Simulation summary

crystal, space group, case, theory, remark, result
tetragonal MgZr4N5, I4/m, -, PBEsol, -, mean atomic volume 11.5 Å³ per atom
Cu6TiVSe8, F-43m, (100) surface, r2SCAN, "on (100), O next to Cu, H to Se", "r2SCAN E_act for H2O_ads dissociation 1.84 eV; activation barrier Ea for dissociative adsorption of H2O(g) calculated with the r2SCAN functional 0.90 eV; adsorption energy ΔE_ads of H2O dissociated into neighboring fragments, calculated with r2SCAN 0.87 eV; transition-state energy ETS for dissociative adsorption of H2O (r²SCAN) 0.896 eV"
cubic Mn15Ni16Ag, Fm-3m, (311) slab, r2SCAN, -, specific surface energy 2.25 J/m2
CaGa2As2, R-3m, -, r2SCAN, -, incompressibility 62 GPa
orthorhombic CaInBr3, Cmcm, -, r2SCAN, -, mean atomic volume 32.8 Å³ per atom
Mg4Se3S, R3m, Bi on Se's site, "the study of a defect (r2SCAN+rVV10, along one configuration coordinate)", -, full width at half maximum of the defect emission at room temperature 0.42 eV; total Huang-Rhys (HR) factor of the defect centre 17.4
brezinaite (Cr3S4), -, (100) slab, r2SCAN, -, WF 5.93 eV
Sc(SeO3)Cl, Pnma, (010) surface, r2SCAN+rVV10, -, EA (semi-local DFT) 3.54 eV; ionisation energy I at the semilocal level 7.90 eV
tetragonal CuHg2AlSe4, I-4, -, r2SCAN, -, mean atomic volume 25.2 Å³ per atom
monoclinic zinc arsenate, P2_1/c, -, "the study of doping limits (r2SCAN, against HSE06's band edges)", -, n-type doping limit below the CBM 0.53 eV; p-type pinning energy relative to the VBM 1.46 eV
trigonal Zn32Ta15AsO72, P3, -, HSE06, -, computed band gap with SOC 4.75 eV
BaPd3Si, Imma, (011) surface, r2SCAN+rVV10, -, specific surface energy 1.17 J/m2
TiMoTc, Cmcm, (011) surface, r2SCAN+rVV10, -, WF 4.05 eV
monoclinic Be15RuO16, Cm, -, r2SCAN, -, incompressibility 213 GPa
cubic MgS2, Pa-3, -, HSE06, -, computed min. direct gap 3.78 eV
triclinic Ag4Hg3Sn2Se9, P1, -, r2SCAN+rVV10, -, shear modulus μ 10 GPa; modulus of elasticity 27 GPa
Ho6As5Br, C2/m, neutral Br vacancy, r2SCAN, 4f moments left out, change in total supercell magnetisation on introducing a vacancy 0.00 μ_B
hexagonal CaAl2P2, P6_3/mmc, -, HSE06, -, net magnetic moment μ 0.00 Bohr magnetons per atom
tetragonal Ga2AlSb3, I-4m2, -, r2SCAN, -, net magnetic moment μ 0.00 Bohr magnetons per atom
orthorhombic InV2O5, Cmcm, -, HSE06, -, calculated density 5.13 g cm⁻³; E_compound − E_competing phases 64 meV per atom
Ca5Ac2, I4/mmm, -, r2SCAN, -, mean atomic volume 44.1 Å³ per atom
orthorhombic Hf3Bi2Sb, Cmcm, -, r2SCAN+rVV10, -, mean atomic volume 23.7 Å³ per atom
hexagonal La2NBr, P6_3/mmc, (0001) slab, r2SCAN, -, oxygen adsorption energy calculated with the r²SCAN functional -3.06 eV
tetragonal AgZn2GaSe4, I-42m, -, HSE06, -, computed bandgap 1.89 eV
BaSn3O4, P-62c, element: Sn, "r2SCAN, calibrated", -, ¹¹⁹Sn isomer shift 2.47 mm/s
monoclinic Ta7S12, C2/m, -, r2SCAN+rVV10, -, layer exfoliation energy 27.1 meV Å⁻²
trigonal lanthanum borogermanate, P3_1, -, r2SCAN, -, E_form -2.78 eV/atom
B3 calcium oxide, -, -, HSE06, -, net magnetic moment μ 0.00 Bohr magnetons per atom
monoclinic Rb2TeSe4, C2/m, -, r2SCAN+rVV10, -, calculated density 4.55 g cm⁻³; E_coh 2.88 eV/atom
hexagonal SmAuPb, P6_3mc, "(10-12) slab, alt. termination", r2SCAN, -, specific surface energy 0.95 J/m2
triclinic ordered AgIn0.125Ga0.875SeS, P1, -, r2SCANh, -, computed bandgap 1.75 eV
monoclinic BaIn2F8, C2/m, -, r2SCAN, -, calculated density 6.07 g cm⁻³; E_compound − E_competing phases -5 meV per atom; E_coh 4.48 eV/atom